crystal	symmetry	theory	result
LaBiMnO$_{6}$	#163	r2SCAN meta-GGA	shear modulus 54 GPa; Young's modulus 143 GPa
Cr$_{2}$Hf$_{2}$VReO$_{16}$	#2	r2SCAN+rVV10	shear modulus 20 GPa; Young's modulus 50 GPa
SbTeS	P-1	r2SCAN+rVV10	shear modulus 10 GPa; Young's modulus 26 GPa
YNi$_{3}$	#115	r2SCAN meta-GGA	shear modulus 49 GPa; Young's modulus 131 GPa
LaWO$_{4}$Cl	#14	r2SCAN meta-GGA	shear modulus 16 GPa; Young's modulus 39 GPa
MgCd$_{2}$BeS$_{4}$	#7	r2SCAN+rVV10	shear modulus 25 GPa; Young's modulus 66 GPa
BaCuO2	P4/mmm	r2SCAN+U	shear modulus 63 GPa; Young's modulus 159 GPa
Yb$_{4}$Mg$_{2}$Sb$_{2}$S$_{3}$	#164	r2SCAN+rVV10	shear modulus 39 GPa; Young's modulus 94 GPa
MgAuGa	#189	r2SCAN meta-GGA	shear modulus 34 GPa; Young's modulus 90 GPa
Fe$_{7}$Al	#139	r2SCAN meta-GGA	shear modulus 68 GPa; Young's modulus 180 GPa
Li$_{8}$GeO$_{6}$	#185	r2SCAN meta-GGA	shear modulus 57 GPa; Young's modulus 138 GPa
NaSr$_{2}$Th$_{2}$Os$_{6}$Si$_{6}$	#139	r2SCAN meta-GGA	shear modulus 45 GPa; Young's modulus 107 GPa
MgCd$_{3}$Sb$_{8}$Si$_{2}$Br$_{16}$	#156	r2SCAN+rVV10	shear modulus 9 GPa
Li2CaLuMgAlN4	Pc	r2SCAN meta-GGA	shear modulus 109 GPa; Young's modulus 256 GPa
beta-ZnC$_{2}$O$_{4}$	-	r2SCAN meta-GGA	shear modulus 35 GPa; Young's modulus 87 GPa
Ra$_{2}$InPaO$_{6}$	#123	r2SCAN meta-GGA	shear modulus 68 GPa; Young's modulus 173 GPa
SrHf(BO$_{3}$)$_{2}$	#167	r2SCAN+rVV10	shear modulus 43 GPa; Young's modulus 115 GPa
Ta$_{4}$SiC$_{3}$	#194	r2SCAN meta-GGA	shear modulus 139 GPa; Young's modulus 359 GPa
LuB$_{2}$C$_{2}$	#127	r2SCAN meta-GGA	shear modulus 129 GPa; Young's modulus 316 GPa
orthorhombic IrSi	-	r2SCAN meta-GGA	shear modulus 95 GPa; Young's modulus 250 GPa
Hf$_{3}$Zr$_{9}$O$_{23}$	#1	r2SCAN meta-GGA	shear modulus 88 GPa; Young's modulus 224 GPa
CaCN$_{2}$	#166	r2SCAN meta-GGA	shear modulus 19 GPa; Young's modulus 53 GPa
CsLiMg3(BF4)8	P-1	r2SCAN meta-GGA	shear modulus 6 GPa; Young's modulus 14 GPa
KTa$_{30}$W$_{4}$Sb$_{4}$	#123	r2SCAN+rVV10	shear modulus 43 GPa; Young's modulus 113 GPa
K2PdSi5S12	I4/mcm	r2SCAN meta-GGA	shear modulus 8 GPa; Young's modulus 21 GPa
GaBAs$_{2}$	#33	r2SCAN meta-GGA	shear modulus 78 GPa; Young's modulus 185 GPa
Hf$_{3}$NbSi$_{4}$As$_{4}$	#51	r2SCAN meta-GGA	shear modulus 91 GPa; Young's modulus 223 GPa
PtSnSe	Pca21	r2SCAN+rVV10	shear modulus 64 GPa; Young's modulus 163 GPa
Y$_{7}$ThB$_{16}$	#191	DFT-LDA	shear modulus 151 GPa; Young's modulus 350 GPa
Mg$_{7}$Zn$_{5}$O$_{12}$	#123	r2SCAN meta-GGA	shear modulus 107 GPa; Young's modulus 268 GPa
CaYGaGeO6	Pm	r2SCAN+rVV10	shear modulus 102 GPa; Young's modulus 261 GPa
Os$_{4}$GeSi$_{3}$	#4	r2SCAN meta-GGA	shear modulus 85 GPa; Young's modulus 225 GPa